DFT results

| compound | symmetry | method | result |
|---|---|---|---|
| HgSrBaSb₂ | Cmc2₁ | r²SCAN+rVV10 | mh* along a 0.17 mₑ; effective mass of holes in the b direction 0.43 mₑ; hole effective mass along [001] 0.54 mₑ |
| BiBa₄PBr₂ | P2/m | r²SCAN+rVV10 | effective mass of holes in the b direction 0.37 mₑ; m*h (∥ [101]) 2.3 mₑ |
| Ba3Fe2TiO9 | P-3m1 | r²SCAN+U | in-plane (ab) hole effective mass 2.1 mₑ; hole effective mass along [001] 13 mₑ |
| CmZnPO | R-3m | DFT-r2SCAN | in-plane (ab) hole effective mass 0.41 mₑ; hole effective mass along [001] 6.8 mₑ |
| CuSrH₂F₈ | P-1 | DFT-r2SCAN | hole effective mass mh* at 15° to the [01−1] axis 29 mₑ |
| NpCoI₆ | C2/m | r²SCAN+U+rVV10 | effective mass of holes in the b direction 2.7 mₑ; effective hole mass along a direction tilted 3° from the normal to the b–c plane 3.0 mₑ; valence-band hole effective mass at an angle of 3° to c 23 mₑ |
| Sr₄AsSe₂I | P2/m | r²SCAN+rVV10 | effective mass of holes in the b direction 0.27 mₑ; hole effective mass mh* at 6° to the [101] axis 1.7 mₑ; hole effective mass mh* at 7° to the [10−1] axis 4.3 mₑ |
| C28H26N4O10S2 | P-1 | r²SCAN+rVV10 | hole effective mass mh* at 10° to the [110] axis 3.1 mₑ; effective hole mass along a direction tilted 21° from the normal to the b–c plane 5.5 mₑ; effective mass of holes at 3° to the ab-plane normal 35 mₑ |